Relaxed structures from a DFT study of C on Si's site near the interface of SiO2 on 4H-SiC(1-100)

They can include metastable forms and reference structures, such as a clean host or a free molecule. Learned potentials proposed many of the starting structures, and made any amorphous part.

A periodic cell (C81H4O69Si111, charge -2), relaxed in r2SCAN:
265
Lattice="12.3112 0 0 0 10.0772 0 -0.1149 0.7693 25.09" pbc="T T T"
Si 7.582 5.088 0.224
Si 4.584 5.19 0.216
C 7.74 7.025 0.224
C 4.629 7.123 0.18
H 3.058 10.036 0.151
Si 1.505 5.287 0.316
C 1.499 7.183 0.252
Si 10.746 5.141 0.366
C 10.738 7.039 0.382
Si 3.125 2.778 1.111
C 6.088 4.441 1.149
C 9.155 4.542 1.14
Si 3.09 7.766 1.127
Si 6.166 7.791 1.055
C 6.17 9.674 1.086
Si 0 2.65 1.164
Si 9.105 2.701 1.208
C 0.001 4.539 1.175
C 3.048 4.668 1.195
Si 9.194 7.77 1.193
Si 12.286 7.767 1.185
C 12.244 9.646 1.198
C 3.08 9.652 1.182
C 9.182 9.677 1.177
C 6.097 2.999 1.878
Si 1.529 0.204 2.029
Si 4.667 0.279 1.953
Si 7.606 0.259 2.031
C 1.578 2.093 2.029
C 4.716 2.195 1.965
C 7.494 2.177 2.042
Si 10.713 0.198 2.086
C 10.716 2.091 2.066
Si 6.12 5.159 2.89
Si 9.18 5.228 2.92
Si 12.294 5.209 2.947
Si 3.062 5.265 2.949
C 6.158 7.125 2.864
C 9.212 7.128 2.949
C 12.293 7.114 2.948
C 3.064 7.157 2.919
Si 4.669 2.774 3.744
Si 1.549 2.718 3.809
Si 10.734 2.716 3.825
Si 7.6 2.757 3.798
C 1.52 4.612 3.842
C 4.575 4.647 3.838
C 7.672 4.634 3.837
C 10.737 4.607 3.816
Si 1.528 7.766 3.814
Si 4.627 7.783 3.763
Si 7.657 7.767 3.793
Si 10.749 7.751 3.827
C 1.516 9.652 3.818
C 4.612 9.677 3.776
C 7.668 9.662 3.819
C 10.741 9.638 3.852
Si -0.021 0.205 4.703
Si 3.075 0.222 4.673
Si 6.131 0.215 4.693
Si 9.197 0.215 4.709
C -0.019 2.101 4.701
C 3.078 2.11 4.694
C 6.125 2.094 4.728
C 9.197 2.106 4.715
Si 1.516 5.242 5.607
Si 10.741 5.241 5.588
Si 4.59 5.258 5.582
Si 7.669 5.256 5.586
C 1.519 7.139 5.609
C 7.673 7.149 5.594
C 10.75 7.134 5.61
C 4.605 7.155 5.577
Si 3.056 2.723 6.45
Si -0.028 2.722 6.469
Si 6.13 2.725 6.459
Si 9.21 2.724 6.475
C 3.057 4.617 6.505
C 6.126 4.617 6.476
C 9.212 4.616 6.493
C 12.274 4.614 6.499
Si -0.025 7.761 6.49
Si 3.068 7.767 6.471
Si 6.139 7.769 6.467
Si 9.209 7.767 6.48
C -0.025 9.649 6.493
C 3.055 9.654 6.473
C 6.136 9.651 6.483
C 9.215 9.654 6.498
C 4.593 2.098 7.338
Si 4.596 10.281 7.344
C 1.503 2.099 7.358
C 7.671 2.101 7.365
C 10.756 2.108 7.398
Si 1.515 10.283 7.359
Si 7.674 10.284 7.361
Si 10.753 10.286 7.38
Si 6.127 5.243 8.232
Si 3.057 5.239 8.277
Si 9.213 5.245 8.259
Si 12.266 5.241 8.274
C -0.034 7.135 8.289
C 3.065 7.136 8.274
C 6.148 7.135 8.251
C 9.214 7.14 8.271
Si 1.491 2.713 9.119
Si 4.595 2.721 9.077
Si 7.669 2.724 9.12
C 7.66 4.612 9.107
Si 4.625 7.749 9.138
Si 1.517 7.759 9.148
Si 7.678 7.765 9.147
C 4.599 9.633 9.125
C 7.684 9.65 9.148
Si 10.755 2.729 9.179
C 1.491 4.604 9.156
C 4.611 4.611 9.176
C 10.732 4.621 9.218
Si 10.734 7.765 9.177
C 1.505 9.646 9.155
C 10.759 9.654 9.175
C 3.054 2.062 9.92
C 6.113 2.086 9.967
C 9.201 2.095 10.03
Si 3.063 10.242 10.003
Si 6.132 10.279 9.992
Si 9.219 10.289 10.042
C -0.012 2.113 10.113
Si -0.02 10.286 10.077
Si 7.651 5.248 10.846
Si 1.485 5.248 10.916
C 1.52 7.139 10.937
C 4.666 7.127 10.935
C 7.684 7.147 10.943
Si 4.649 5.233 10.979
Si 10.72 5.27 11.018
C 10.714 7.164 10.997
Si 3.036 2.711 11.611
Si 6.07 2.688 11.713
Si 9.212 2.698 11.796
C 3.034 4.599 11.752
C 9.123 4.575 11.784
Si 3.112 7.709 11.775
Si -0.029 7.774 11.811
Si 6.176 7.813 11.831
C 3.075 9.581 11.798
C 6.14 9.687 11.768
C 9.222 9.706 11.841
Si -0.015 2.764 11.924
C 6.209 4.562 11.866
C -0.044 4.66 11.935
Si 9.178 7.829 11.874
C -0.019 9.637 11.886
C 4.516 2.102 12.597
C 7.605 2.126 12.638
C 1.611 2.06 12.652
C 10.736 2.097 12.724
Si 1.568 10.232 12.687
Si 4.593 10.287 12.652
Si 7.65 10.337 12.676
Si 10.762 10.3 12.791
O 8.699 4.952 13.162
O 3.281 6.936 13.235
O 12.237 7.113 13.319
Si 7.154 4.456 13.524
Si 2.988 5.344 13.453
O 6.384 7.503 13.467
O 8.978 7.572 13.513
Si 0.08 5.514 13.617
H 10.671 2.488 13.749
O 7.311 2.844 13.895
O 2.119 2.53 13.957
Si 3.762 2.782 14.126
H 4.626 9.833 14.059
O 1.562 5.259 14.203
O 1.716 9.73 14.226
O 7.612 9.726 14.196
O 3.999 4.41 14.336
Si 7.658 8.095 14.339
O 10.815 9.828 14.368
O 11.384 5.091 14.811
O 6.643 5.124 14.872
O 4.19 2.075 15.492
O 2.79 7.739 15.725
Si 1.753 8.994 15.659
O 7.652 7.804 15.933
Si 11.182 9.397 15.89
O 0.231 8.503 15.952
O 11.031 3.074 16.446
Si 11.331 4.665 16.371
Si 6.101 5.154 16.39
O 5.063 6.401 16.463
O 9.953 8.66 16.608
O 11.525 0.597 16.8
Si 3.971 7.519 16.829
O 2.268 10.082 16.761
Si 4.186 2.829 16.924
O 5.48 3.772 16.961
O 2.951 3.859 17.099
O 0.442 4.918 17.144
O 10.109 5.415 17.095
O 4.613 9.017 17.093
O 7.407 5.261 17.284
Si 8.505 8.326 17.254
Si 11.705 2.016 17.473
O 0.945 2.412 17.707
Si 3.576 10.133 17.734
Si 1.529 3.92 17.849
O 4.157 1.56 17.937
Si 8.79 5.497 18.037
O 7.765 9.599 17.982
O 3.209 7.097 18.198
O 8.686 7.112 18.35
O 11.043 2.122 18.931
O 8.878 4.31 19.153
O 3.182 9.569 19.201
O 1.804 4.323 19.381
Si 8.008 10.149 19.534
Si 3.332 7.982 19.561
O 9.589 9.751 19.625
O 7.883 1.735 19.799
O 4.839 7.724 20.067
Si 8.549 3.199 20.342
O 11.701 8.13 20.335
Si 11.289 2.128 20.54
O 2.09 7.571 20.479
O 7.005 9.245 20.489
Si 10.671 9.335 20.757
Si 1.21 4.324 20.894
O 0.207 3.056 21.009
O 11.544 10.682 21.033
O 9.911 2.748 21.099
O 0.38 5.717 21.063
Si 0.61 7.325 21.09
Si 6.105 7.965 21.059
O 6.958 6.587 21.177
O 7.788 4.128 21.448
O 2.442 4.141 21.943
O 9.671 8.93 21.943
Si 7.799 5.596 22.182
O 9.24 6.391 22.329
O 5.424 8.099 22.499
O 0.598 7.904 22.577
Si 9.356 7.848 23.081
O 2.941 8.871 23.117
Si 2.766 4.5 23.503
Si 4.495 8.795 23.615
O 7.319 5.446 23.721
Si 1.416 8.773 23.663
O 0.78 10.292 23.689
O 5.049 10.297 23.651
O 7.686 0.831 23.817
O 4.104 5.407 23.765
O 10.506 0.87 23.888
O 1.478 5.439 23.893
O 7.971 8.156 23.9
H 10.692 5.498 24.044
O 10.635 8.111 24.047
Si 6.132 1.2 24.412
O 5.786 2.696 24.353
Si 11.989 1.034 24.57
Si 9.054 1.208 24.579
O 2.811 3.258 24.564
O -0.083 2.654 24.77
O 9.088 2.834 24.797

A periodic cell (C81H4O69Si111, charge -2), relaxed in r2SCAN:
265
Lattice="12.3112 0 0 0 10.0772 0 -0.1149 0.7693 25.09" pbc="T T T"
C 4.605 7.223 0.141
Si 7.56 5.04 0.237
Si 4.504 5.267 0.155
C 7.726 7.003 0.236
C 1.492 7.211 0.236
H 3.066 10.059 0.201
Si 1.462 5.314 0.309
Si 10.728 5.119 0.362
C 10.738 7.015 0.372
C 5.272 2.969 0.81
Si 3.214 2.851 1.014
C 5.961 4.425 1.038
Si 3.072 7.783 1.132
Si 6.159 7.786 1.055
Si 0.031 2.646 1.16
C 9.146 4.515 1.151
C 12.297 4.54 1.169
C 3.003 4.729 1.166
Si 9.201 7.733 1.194
Si 12.277 7.769 1.177
C 3.073 9.65 1.222
C 9.192 9.618 1.175
C 12.238 9.642 1.19
C 6.186 9.673 1.207
Si 9.189 2.663 1.29
Si 1.52 0.23 2.024
Si 4.641 0.251 2.038
C 1.592 2.11 1.987
C 4.636 2.139 1.998
Si 7.701 0.221 2.128
Si 10.723 0.192 2.091
C 10.811 2.08 2.081
C 7.828 1.994 2.194
Si 6.118 5.149 2.836
C 6.156 7.082 2.842
Si 9.18 5.19 2.919
Si 12.292 5.194 2.94
Si 3.054 5.251 2.927
C 3.068 7.143 2.922
C 12.296 7.101 2.941
C 9.219 7.091 2.955
Si 1.555 2.7 3.767
Si 4.639 2.704 3.768
Si 7.697 2.669 3.814
Si 10.766 2.686 3.837
C 1.526 4.595 3.837
C 4.596 4.594 3.806
C 7.656 4.572 3.816
C 10.742 4.582 3.823
Si 4.625 7.748 3.77
Si 7.669 7.713 3.808
Si 10.755 7.729 3.828
Si 1.527 7.753 3.81
C 1.514 9.639 3.817
C 4.614 9.639 3.819
C 7.68 9.585 3.876
C 10.747 9.615 3.857
Si -0.015 0.186 4.709
Si 3.068 0.184 4.685
Si 6.149 0.183 4.709
Si 9.213 0.182 4.733
C 0.011 2.08 4.711
C 3.086 2.077 4.678
C 6.153 2.073 4.72
C 9.247 2.073 4.777
Si 1.522 5.218 5.601
Si 4.609 5.218 5.569
Si 7.673 5.205 5.578
Si 10.75 5.215 5.59
C 1.526 7.117 5.607
C 4.615 7.117 5.576
C 7.682 7.097 5.601
C 10.76 7.108 5.614
Si 3.07 2.698 6.446
Si -0.009 2.699 6.474
Si 6.152 2.694 6.459
Si 9.242 2.697 6.509
C -0.025 4.591 6.502
C 3.07 4.59 6.494
C 6.134 4.583 6.476
C 9.223 4.588 6.498
Si -0.017 7.738 6.492
Si 3.075 7.738 6.47
Si 6.151 7.736 6.469
Si 9.219 7.734 6.486
C -0.015 9.626 6.5
C 3.062 9.626 6.482
C 6.148 9.622 6.497
C 9.231 9.62 6.518
C 4.607 2.071 7.335
Si 4.606 10.254 7.35
C 1.524 2.075 7.36
C 7.688 2.072 7.378
C 10.784 2.082 7.423
Si 1.524 10.257 7.366
Si 7.689 10.257 7.373
Si 10.768 10.261 7.394
Si 6.137 5.216 8.231
Si -0.035 5.219 8.275
Si 3.07 5.215 8.271
Si 9.223 5.221 8.262
C -0.024 7.113 8.293
C 3.075 7.111 8.273
C 6.158 7.109 8.255
C 9.225 7.114 8.279
Si 1.507 2.691 9.121
Si 4.609 2.697 9.077
Si 7.681 2.7 9.127
C 7.67 4.589 9.111
Si 1.528 7.737 9.148
Si 4.635 7.725 9.14
C 4.609 9.609 9.131
Si 10.774 2.707 9.192
C 1.505 4.582 9.154
C 4.621 4.587 9.175
C 10.743 4.6 9.222
Si 7.689 7.741 9.152
Si 10.745 7.743 9.182
C 1.516 9.624 9.161
C 7.695 9.626 9.158
C 10.772 9.631 9.186
C 3.069 2.041 9.924
C 6.123 2.064 9.972
C 9.215 2.074 10.038
Si 3.074 10.221 10.008
Si 6.142 10.257 9.996
Si 9.232 10.268 10.049
C 0.008 2.092 10.122
Si -0.008 10.265 10.083
Si 7.661 5.228 10.848
Si 1.497 5.229 10.913
C 1.531 7.121 10.938
C 4.675 7.107 10.939
C 7.693 7.127 10.949
Si 4.659 5.213 10.979
Si 10.731 5.252 11.019
C 10.725 7.145 11.004
Si 3.049 2.693 11.614
Si 6.081 2.67 11.716
Si 9.224 2.682 11.801
C 3.045 4.582 11.753
C 9.134 4.558 11.787
Si 3.121 7.691 11.779
Si -0.017 7.758 11.813
Si 6.185 7.795 11.835
C 3.085 9.562 11.803
C 6.149 9.669 11.773
C 9.233 9.688 11.847
Si 0.001 2.748 11.928
C 6.218 4.544 11.868
C -0.031 4.644 11.931
Si 9.188 7.81 11.88
C -0.007 9.62 11.89
C 4.529 2.085 12.602
C 7.616 2.112 12.642
C 1.625 2.045 12.657
C 10.75 2.083 12.726
Si 1.578 10.218 12.688
Si 4.603 10.27 12.657
Si 7.661 10.324 12.677
Si 10.773 10.286 12.79
O 8.707 4.939 13.164
O 3.284 6.921 13.242
O -0.055 7.1 13.322
Si 7.161 4.442 13.526
Si 2.994 5.328 13.454
O 6.391 7.49 13.471
O 8.985 7.559 13.521
Si 0.09 5.499 13.609
H 10.685 2.47 13.752
O 7.319 2.83 13.899
O 2.134 2.51 13.963
Si 3.777 2.769 14.129
H 4.635 9.818 14.066
O 1.567 5.236 14.205
O 1.721 9.722 14.228
O 7.621 9.718 14.198
O 4.009 4.399 14.336
Si 7.664 8.088 14.34
O 10.826 9.823 14.369
O 11.373 5.078 14.784
O 6.651 5.113 14.874
O 4.21 2.082 15.503
Si 1.757 9.011 15.67
O 2.789 7.755 15.752
O 7.652 7.813 15.937
Si 11.184 9.416 15.897
O 0.235 8.528 15.977
Si 11.306 4.689 16.351
Si 6.097 5.176 16.385
O 5.072 6.433 16.443
O 10.983 3.105 16.462
O 9.955 8.676 16.608
O 11.504 0.628 16.798
Si 3.988 7.547 16.839
O 2.274 10.116 16.754
Si 4.178 2.855 16.925
O 5.461 3.81 16.977
O 2.926 3.866 17.081
O 0.423 4.944 17.11
O 10.095 5.473 17.059
O 4.62 9.051 17.097
Si 8.502 8.362 17.245
O 7.397 5.292 17.289
Si 11.667 2.045 17.48
O 0.906 2.442 17.711
Si 3.577 10.166 17.731
Si 1.502 3.947 17.825
O 4.154 1.593 17.948
O 7.774 9.657 17.948
Si 8.788 5.548 18.017
O 3.265 7.118 18.225
O 8.674 7.157 18.352
O 11 2.143 18.936
O 8.898 4.371 19.138
O 3.171 9.606 19.195
O 1.765 4.378 19.351
Si 7.998 10.222 19.496
Si 3.318 8.026 19.576
O 9.569 9.813 19.629
O 7.864 1.809 19.758
O 4.79 7.793 20.177
Si 8.527 3.271 20.316
O 2.043 7.614 20.442
O 11.662 8.193 20.36
O 6.986 9.333 20.441
Si 11.244 2.179 20.545
Si 10.63 9.393 20.779
Si 1.161 4.384 20.858
O 0.164 3.114 20.984
O 0.326 5.771 21.031
O 11.495 0.666 21.065
O 9.867 2.812 21.101
Si 0.579 7.374 21.083
Si 6.079 8.114 21.107
O 6.875 6.71 21.294
O 7.728 4.212 21.393
O 2.397 4.21 21.898
O 9.618 8.974 21.952
Si 7.76 5.657 22.186
O 9.208 6.428 22.32
O 5.475 8.505 22.531
O 0.631 7.933 22.573
Si 9.34 7.876 23.088
O 2.931 9.047 23.121
Si 2.69 4.552 23.466
O 7.306 5.419 23.72
O 4.027 5.485 23.7
Si 1.406 8.833 23.661
Si 4.467 9.045 23.665
O 0.722 10.324 23.665
O 4.931 10.614 23.831
O 10.447 0.865 23.888
O 7.555 1.07 23.935
O 1.405 5.474 23.877
O 7.962 8.19 23.921
H 10.664 5.479 24.038
O 10.633 8.104 24.035
O 2.744 3.272 24.478
Si 11.941 1.048 24.568
Si 9.032 1.24 24.637
Si 6.097 1.301 24.7
O 12.193 2.66 24.756
O 9.15 2.85 24.847
O 5.792 2.899 24.903

A periodic cell (C81H4O69Si111, charge -1, net moment 1 μB), relaxed in r2SCAN:
265
Lattice="12.3112 0 0 0 10.0772 0 -0.1149 0.7693 25.09" pbc="T T T"
H 3.061 10.037 0.149
Si 7.597 5.092 0.22
Si 4.576 5.193 0.211
C 7.742 7.028 0.225
C 4.633 7.124 0.177
Si 1.507 5.292 0.314
C 1.502 7.187 0.252
Si 10.755 5.149 0.36
C 10.739 7.046 0.38
Si 6.168 7.794 1.042
Si 3.12 2.788 1.109
C 9.162 4.546 1.136
Si 3.09 7.768 1.125
C 6.172 9.671 1.093
Si 0.002 2.655 1.155
Si 9.116 2.71 1.204
C 6.099 4.41 1.164
C 0.005 4.543 1.175
C 3.051 4.671 1.197
Si 9.196 7.772 1.194
Si 12.288 7.771 1.182
C 3.084 9.659 1.182
C 9.179 9.683 1.177
C 12.245 9.65 1.195
C 6.109 2.895 1.605
Si 1.528 0.205 2.027
Si 4.669 0.269 1.959
Si 7.607 0.251 2.035
C 1.581 2.095 2.028
C 4.748 2.21 1.972
C 7.471 2.193 2.034
Si 10.716 0.199 2.084
C 10.717 2.093 2.063
Si 6.123 5.231 2.9
Si 9.184 5.229 2.917
Si 12.295 5.214 2.945
Si 3.063 5.265 2.95
C 6.158 7.139 2.856
C 12.293 7.115 2.945
C 3.066 7.156 2.919
C 9.212 7.128 2.95
Si 1.534 2.721 3.806
Si 4.607 2.747 3.796
Si 7.638 2.742 3.826
Si 10.742 2.719 3.82
C 1.523 4.612 3.842
C 4.593 4.631 3.83
C 7.659 4.625 3.826
C 10.736 4.608 3.815
Si 1.525 7.764 3.816
Si 4.618 7.787 3.769
Si 7.666 7.771 3.799
Si 10.752 7.75 3.829
C 10.742 9.638 3.849
C 1.514 9.65 3.815
C 4.611 9.681 3.777
C 7.667 9.666 3.82
Si -0.022 0.202 4.706
Si 3.067 0.207 4.678
Si 6.13 0.215 4.697
Si 9.202 0.205 4.713
C -0.021 2.1 4.699
C 3.062 2.102 4.694
C 6.122 2.107 4.715
C 9.202 2.101 4.709
Si 1.513 5.244 5.611
Si 10.742 5.243 5.591
Si 4.594 5.256 5.588
Si 7.667 5.255 5.59
C 1.518 7.139 5.607
C 7.673 7.149 5.589
C 10.751 7.134 5.609
C 4.604 7.154 5.572
Si -0.03 2.724 6.472
Si 3.052 2.724 6.463
Si 6.13 2.728 6.466
Si 9.211 2.725 6.482
C 3.058 4.616 6.501
C 6.127 4.618 6.475
C 9.211 4.616 6.488
C 12.274 4.613 6.497
Si -0.026 7.76 6.495
Si 3.065 7.765 6.475
Si 6.138 7.77 6.469
Si 9.211 7.766 6.484
C -0.025 9.649 6.492
C 3.054 9.653 6.472
C 6.136 9.655 6.479
C 9.215 9.654 6.496
C 4.592 2.098 7.334
Si 4.594 10.28 7.349
C 1.502 2.098 7.355
C 7.67 2.1 7.36
C 10.754 2.107 7.393
Si 1.513 10.28 7.364
Si 7.675 10.284 7.366
Si 10.754 10.285 7.385
Si 6.126 5.245 8.237
C 6.147 7.137 8.247
Si 3.057 5.24 8.281
Si 9.213 5.246 8.262
Si 12.265 5.242 8.278
C -0.034 7.135 8.287
C 3.065 7.136 8.271
C 9.214 7.14 8.268
Si 1.49 2.713 9.123
Si 4.595 2.721 9.082
Si 7.668 2.724 9.124
C 7.66 4.612 9.105
Si 4.625 7.749 9.141
Si 7.678 7.765 9.15
C 4.599 9.633 9.123
C 7.683 9.651 9.146
Si 10.754 2.729 9.182
C 1.491 4.604 9.154
C 4.611 4.611 9.174
C 10.731 4.621 9.215
Si 1.516 7.759 9.151
Si 10.734 7.764 9.18
C 1.504 9.646 9.153
C 10.759 9.654 9.173
C 3.054 2.062 9.917
C 6.113 2.086 9.965
C 9.2 2.095 10.027
Si 3.062 10.242 10.006
Si 6.132 10.279 9.994
Si 9.219 10.288 10.045
C -0.013 2.112 10.11
Si -0.021 10.285 10.081
Si 7.65 5.249 10.849
Si 1.484 5.248 10.919
C 1.52 7.139 10.935
C 4.666 7.127 10.932
C 7.683 7.147 10.94
Si 4.649 5.233 10.983
Si 10.72 5.27 11.02
C 10.714 7.164 10.995
Si 3.036 2.711 11.614
Si 6.069 2.688 11.716
Si 9.212 2.697 11.798
C 3.034 4.599 11.75
C 9.123 4.574 11.783
Si 3.112 7.709 11.776
Si -0.029 7.774 11.813
Si 6.175 7.813 11.833
C 3.075 9.58 11.796
C 6.14 9.687 11.766
C 9.222 9.705 11.84
Si -0.015 2.764 11.927
C 6.209 4.562 11.864
C -0.045 4.66 11.934
Si 9.178 7.829 11.876
C -0.019 9.637 11.884
C 4.516 2.101 12.596
C 7.605 2.126 12.636
C 1.611 2.059 12.651
C 10.736 2.097 12.722
Si 1.568 10.231 12.69
Si 4.592 10.287 12.654
Si 7.65 10.337 12.678
Si 10.762 10.3 12.794
O 8.699 4.952 13.158
O 3.283 6.935 13.232
O 12.235 7.112 13.317
Si 7.154 4.457 13.527
Si 2.989 5.344 13.455
O 6.384 7.501 13.464
O 8.976 7.571 13.511
Si 0.078 5.514 13.622
H 10.67 2.488 13.747
O 7.31 2.844 13.892
O 2.118 2.532 13.954
Si 3.762 2.781 14.129
H 4.626 9.829 14.059
O 1.562 5.259 14.201
O 1.72 9.725 14.224
O 7.611 9.724 14.195
O 4.001 4.409 14.333
Si 7.657 8.093 14.341
O 10.816 9.827 14.367
O 11.382 5.091 14.813
O 6.643 5.126 14.872
O 4.19 2.072 15.491
O 2.79 7.735 15.726
Si 1.754 8.991 15.661
O 7.649 7.802 15.933
O 0.23 8.502 15.949
Si 11.182 9.396 15.892
O 11.03 3.074 16.449
Si 11.332 4.665 16.375
Si 6.102 5.152 16.392
O 5.064 6.397 16.466
O 9.951 8.658 16.605
O 11.524 0.596 16.803
Si 3.972 7.515 16.831
O 2.269 10.08 16.76
Si 4.19 2.826 16.925
O 5.484 3.768 16.959
O 2.954 3.855 17.099
O 0.446 4.917 17.143
O 10.113 5.416 17.103
O 4.613 9.012 17.096
O 7.411 5.259 17.283
Si 8.503 8.326 17.252
Si 11.705 2.015 17.474
O 0.945 2.41 17.709
Si 3.577 10.131 17.734
Si 1.531 3.917 17.846
O 4.161 1.556 17.938
Si 8.79 5.5 18.038
O 7.765 9.603 17.978
O 3.21 7.093 18.201
O 8.682 7.115 18.352
O 11.043 2.121 18.934
O 8.874 4.32 19.164
O 3.18 9.568 19.202
O 1.804 4.32 19.381
Si 8.007 10.154 19.526
Si 3.329 7.982 19.559
O 9.587 9.753 19.625
O 7.882 1.738 19.801
O 4.832 7.723 20.082
Si 8.55 3.202 20.343
O 11.695 8.127 20.344
Si 11.287 2.128 20.54
O 2.088 7.573 20.483
O 7.006 9.248 20.485
Si 10.667 9.336 20.755
Si 1.209 4.318 20.889
O 0.208 3.052 21.017
O 11.539 10.682 21.042
O 9.91 2.751 21.103
O 0.383 5.712 21.072
Si 0.609 7.32 21.087
Si 6.106 7.973 21.052
O 6.955 6.592 21.188
O 7.786 4.124 21.461
O 2.444 4.134 21.945
O 9.664 8.931 21.943
Si 7.792 5.594 22.183
O 9.233 6.384 22.353
O 5.442 8.126 22.504
O 0.599 7.894 22.582
Si 9.354 7.851 23.079
O 2.942 8.877 23.119
Si 2.77 4.494 23.497
Si 4.495 8.808 23.606
O 7.299 5.449 23.728
Si 1.414 8.774 23.654
O 0.78 10.293 23.688
O 5.032 10.32 23.666
O 7.676 0.837 23.82
O 4.114 5.397 23.77
O 10.502 0.876 23.891
O 1.488 5.435 23.898
O 7.972 8.163 23.909
H 10.701 5.501 24.041
O 10.633 8.118 24.048
Si 6.133 1.196 24.425
O 5.796 2.702 24.421
Si 11.989 1.036 24.562
Si 9.05 1.209 24.575
O 2.826 3.255 24.57
O -0.081 2.657 24.766
O 9.07 2.835 24.8
